compound & space group & functional & result \\
\hline
GdIr$_2$Ga$_2$ & P4/nmm & r2SCAN, with independent particles & imaginary refractive index k of the film at 193 nm 1.74; film refractive index at 193 nm 1.77; film thickness required to reach an optical density of 3 at 193 nm 62 nm \\
Sr$_3$MoN$_4$ & C2/c & r2SCAN with the gap of HSE06, with independent particles & imaginary refractive index k of the film at 193 nm 1.26; film refractive index at 193 nm 2.25 \\
A15 V$_3$Pt & Pm$\bar{3}$n & r2SCAN, with independent particles & imaginary refractive index k of the film at 193 nm 2.36; film refractive index at 193 nm 1.40; film thickness required to reach an optical density of 3 at 193 nm 46 nm \\
Fe$_3$V(PO$_4$)$_4$ & Pm & r2SCAN+U with the gap of HSE06, with independent particles & imaginary refractive index k of the film at 193 nm 0.44; film refractive index at 193 nm 1.63 \\